- tetragonal PbTe (I4/mmm, no. 139), neutral tellurium vacancy (V_Te), biaxially strained by +1% in the (001) plane, supercell of 32 atoms, lead-rich: DFT-PBEsol (remark: doubtful) defect formation enthalpy ΔHf 1.4 eV